Simulation summary

a-InGaZnO$_{4}$ (low density, 5.53 g/cc), O atom (bonded to 1 Ga and 3 Zn; 3.15 Å from the defect) at an O vacancy (charge 0; the missing O was bonded to 1 In, 1 Ga and 1 Zn; nearest metals Zn at 2.2 Å, In at 2.2 Å, Ga at 2.6 Å, Zn at 3.2 Å and Zn at 3.3 Å) by HSE06 on r2SCAN geometries (remark: such values missed their lab check; a learned potential made the glass; it may ionize in a larger cell) -> quadrupole coupling C_Q of ¹⁷O -2.77 MHz
amorphous phase of In-Ga-Zn-O with 3:1:1 cation stoichiometry, O atom (bonded to 4 In; 3.05 Å from the defect) at an O vacancy holding one H (charge +1; as H on metal; the missing O was bonded to 3 In; nearest metals In at 2.0 Å, In at 2.1 Å, In at 2.2 Å, In at 3.2 Å and Ga at 3.6 Å) by r2SCAN (remark: such values missed their lab check; a learned potential made the glass) -> quadrupole coupling C_Q of ¹⁷O 1.56 MHz, field-gradient asymmetry η 0.53
amorphous In-Ga-Zn oxide (In:Ga:Zn = 4:1:1), O atom (bonded to 2 In and 2 Zn; 3.49 Å from the defect) at an O vacancy holding one H (charge +1; as H on metal; the missing O was bonded to 4 In; nearest metals In at 2.0 Å, In at 2.1 Å, In at 2.2 Å, In at 2.8 Å and In at 3.7 Å) by HSE06 on r2SCAN geometries (remark: such values missed their lab check; a learned potential made the glass) -> quadrupole coupling C_Q of ¹⁷O -3.32 MHz
amorphous In-Ga-Zn oxide (In:Ga:Zn = 1:1:2), O atom (bonded to 1 In and 3 Zn; 2.58 Å from the defect) at an O vacancy holding one H (charge -1; as H on metal; the missing O was bonded to 1 In and 2 Zn; nearest metals Zn at 1.6 Å, Zn at 1.9 Å, In at 2.0 Å, Zn at 3.0 Å and Zn at 3.1 Å) by HSE06 on r2SCAN geometries (remark: such values missed their lab check; a learned potential made the glass; it may ionize in a larger cell; metals trap two of the electrons, and in HSE06 such forms are almost never as stable as charge +1; the sign means little, as η is near 1) -> quadrupole coupling C_Q of ¹⁷O 2.06 MHz
amorphous In-Ga-O with In:Ga = 1:1, O atom (bonded to 3 Ga; 2.70 Å from the defect) at an O vacancy holding two H (charge 0; as two H on metals; the missing O was bonded to 1 In and 2 Ga; nearest metals Ga at 1.9 Å, Ga at 2.0 Å, In at 2.2 Å, In at 3.2 Å and Ga at 3.2 Å) by HSE06 on r2SCAN geometries (remark: such values missed their lab check; a learned potential made the glass) -> quadrupole coupling C_Q of ¹⁷O 6.12 MHz
amorphous phase of In-Ga-Zn-O with 2:1:1 cation stoichiometry, O atom (bonded to 2 In and 1 Ga; 3.37 Å from the defect) at an O vacancy holding one H (charge +1; as H on metal; the missing O was bonded to 2 Ga and 1 Zn; nearest metals Ga at 1.8 Å, Zn at 1.9 Å, Ga at 2.6 Å, Ga at 2.7 Å and Ga at 3.7 Å) by HSE06 on r2SCAN geometries (remark: such values missed their lab check; a learned potential made the glass; the sign means little, as η is near 1) -> quadrupole coupling C_Q of ¹⁷O 4.61 MHz
amorphous phase of In-Ga-Zn-O with 3:1:2 cation stoichiometry, O atom (bonded to 4 In; to 3 In without the defect; 2.58 Å from the defect) at an O vacancy holding one H (charge +1; as H on metal; the missing O was bonded to 3 In; nearest metals In at 2.0 Å, In at 2.0 Å, In at 2.2 Å, Ga at 3.5 Å and Zn at 3.7 Å) by LAK on r2SCAN geometries (remark: such values missed their lab check; a learned potential made the glass) -> quadrupole coupling C_Q of ¹⁷O 2.52 MHz
amorphous phase of In-Ga-Zn-O with 2:2:1 cation stoichiometry, O atom (bonded to 1 In, 1 Ga and 2 Zn; 3.69 Å from the defect) at interstitial H (charge -1; as a hydroxyl; nearest metals Zn at 2.5 Å, In at 2.7 Å, Zn at 2.7 Å, In at 3.0 Å and Ga at 3.1 Å) by HSE06 on r2SCAN geometries (remark: such values missed their lab check; a learned potential made the glass; metals trap two of the electrons, and in HSE06 such forms are almost never as stable as charge +1) -> quadrupole coupling C_Q of ¹⁷O 2.11 MHz
amorphous phase of In-Ga-Zn-O with 1:4:1 cation stoichiometry, O atom (bonded to 1 In and 2 Ga; 2.76 Å from the defect) at an O vacancy holding two H (charge +2; as one H on metal and a hydroxyl; the missing O was bonded to 1 In and 2 Ga; nearest metals Ga at 1.6 Å, Ga at 2.0 Å, In at 2.6 Å, Ga at 3.2 Å and Ga at 3.3 Å) by LAK on r2SCAN geometries (remark: such values missed their lab check; a learned potential made the glass) -> quadrupole coupling C_Q of ¹⁷O 4.76 MHz
amorphous In-Ga-Zn oxide (In:Ga:Zn = 1:3:2), O atom (bonded to 1 In, 1 Ga and 1 Zn; 3.11 Å from the defect) at an O vacancy holding two H (charge 0; as two H on metals; the missing O was bonded to 2 In, 1 Ga and 1 Zn; nearest metals In at 1.6 Å, Ga at 1.8 Å, Zn at 2.7 Å, In at 3.3 Å and Ga at 3.8 Å) by r2SCAN (remark: such values missed their lab check; a learned potential made the glass; the structure isn't a minimum in HSE06; includes a lasting rearrangement of the glass) -> quadrupole coupling C_Q of ¹⁷O 4.98 MHz, field-gradient asymmetry η 0.54
amorphous In-Ga-Zn oxide (In:Ga:Zn = 5:1:3), O atom (bonded to 1 In, 1 Ga and 2 Zn; 3.18 Å from the defect) at an O vacancy holding one H (charge +1; as H on metal; the missing O was bonded to 3 In and 1 Ga; nearest metals Ga at 1.8 Å, In at 2.2 Å, In at 2.3 Å, In at 2.3 Å and In at 3.4 Å) by LAK on r2SCAN geometries (remark: such values missed their lab check; a learned potential made the glass) -> quadrupole coupling C_Q of ¹⁷O 3.05 MHz
amorphous Ga-Zn-O with Ga:Zn = 1:2, O atom (bonded to 2 Ga at 1.80 to 1.81 Å), defect-free, quenched sample 2 by r2SCAN (remark: such values missed their lab check; a learned potential made the glass; the sign means little, as η is near 1) -> quadrupole coupling C_Q of ¹⁷O -4.66 MHz, field-gradient asymmetry η 0.91
amorphous In-Zn-O with In:Zn = 1:3, O atom (bonded to 4 In; 3.55 Å from the defect) at interstitial H (charge +1; as a hydroxyl; nearest metals Zn at 2.1 Å, Zn at 2.4 Å, In at 2.6 Å, In at 2.7 Å and Zn at 2.7 Å) by LAK on r2SCAN geometries (remark: such values missed their lab check; a learned potential made the glass; includes a lasting rearrangement of the glass) -> quadrupole coupling C_Q of ¹⁷O -2.10 MHz
amorphous phase of In-Ga-Zn-O with 2:1:3 cation stoichiometry, O atom (bonded to 1 In, 1 Ga and 1 Zn; 2.62 Å from the defect) at an O vacancy holding one H (charge -1; as H on metal; the missing O was bonded to 1 In, 2 Ga and 1 Zn; nearest metals Ga at 1.3 Å, In at 1.7 Å, Zn at 2.7 Å, Ga at 3.1 Å and Zn at 3.3 Å) by HSE06 on r2SCAN geometries (remark: such values missed their lab check; a learned potential made the glass; metals trap two of the electrons, and in HSE06 such forms are almost never as stable as charge +1) -> quadrupole coupling C_Q of ¹⁷O 4.78 MHz
amorphous phase of In-Ga-Zn-O with 2:1:2 cation stoichiometry, O atom (bonded to 4 In at 2.20 to 2.36 Å), defect-free, quenched sample 3 by HSE06 on r2SCAN geometries (remark: such values missed their lab check; a learned potential made the glass) -> quadrupole coupling C_Q of ¹⁷O -2.62 MHz
amorphous phase of In-Ga-Zn-O with 10:1:1 cation stoichiometry, O atom (bonded to 4 In at 2.15 to 2.42 Å), defect-free, quenched sample 1 by HSE06 on r2SCAN geometries (remark: such values missed their lab check; a learned potential made the glass) -> quadrupole coupling C_Q of ¹⁷O -3.60 MHz
amorphous In-Ga oxide (In:Ga = 3:1), O atom (bonded to 4 In; 2.71 Å from the defect) at interstitial H (charge -1; as a hydroxyl; nearest metals In at 2.6 Å, In at 2.6 Å, In at 2.6 Å, In at 2.8 Å and In at 3.1 Å) by r2SCAN (remark: such values missed their lab check; a learned potential made the glass; it may ionize in a larger cell; metals trap two of the electrons, and in HSE06 such forms are almost never as stable as charge +1; includes a lasting rearrangement of the glass; the sign means little, as η is near 1) -> quadrupole coupling C_Q of ¹⁷O 2.70 MHz, field-gradient asymmetry η 0.95
a-Ga$_{2}$O$_{3}$, O atom (bonded to 3 Ga at 1.86 to 1.91 Å) (the lower in coupling of 2 such), defect-free, quenched sample 2 by LAK on r2SCAN geometries (remark: such values missed their lab check; a learned potential made the glass) -> quadrupole coupling C_Q of ¹⁷O 3.67 MHz
amorphous In-Zn-O with In:Zn = 1:5, O atom (bonded to 1 In and 3 Zn; 3.11 Å from the defect) at an O vacancy holding one H (charge +1; as H on metal; the missing O was bonded to 3 In; nearest metals In at 2.1 Å, In at 2.2 Å, In at 2.9 Å, In at 3.5 Å and Zn at 3.6 Å) by r2SCAN (remark: such values missed their lab check; a learned potential made the glass) -> quadrupole coupling C_Q of ¹⁷O 3.46 MHz, field-gradient asymmetry η 0.10
amorphous In-Ga-Zn oxide (In:Ga:Zn = 1:3:6), O atom (bonded to 1 In, 1 Ga and 1 Zn; 3.23 Å from the defect) at an O vacancy (charge +2; the missing O was bonded to 4 Zn; nearest metals Zn at 2.2 Å, Zn at 2.3 Å, Zn at 2.5 Å, Zn at 2.6 Å and Zn at 2.7 Å) by HSE06 on r2SCAN geometries (remark: such values missed their lab check; a learned potential made the glass) -> quadrupole coupling C_Q of ¹⁷O 4.45 MHz
amorphous In-Ga-Zn oxide (In:Ga:Zn = 5:1:6), O atom (bonded to 2 In and 2 Zn at 1.94 to 2.20 Å), defect-free, quenched sample 2 by r2SCAN (remark: such values missed their lab check; a learned potential made the glass) -> quadrupole coupling C_Q of ¹⁷O -1.31 MHz, field-gradient asymmetry η 0.39
amorphous phase of In-Ga-Zn-O with 1:1:4 cation stoichiometry, O atom (bonded to 1 In, 1 Ga and 2 Zn; 3.19 Å from the defect) at an O vacancy holding one H (charge +1; as H on metal; the missing O was bonded to 1 Ga and 2 Zn; nearest metals Ga at 1.7 Å, Zn at 1.9 Å, Zn at 2.9 Å, Ga at 3.4 Å and Zn at 3.4 Å) by LAK on r2SCAN geometries (remark: such values missed their lab check; a learned potential made the glass) -> quadrupole coupling C_Q of ¹⁷O -2.73 MHz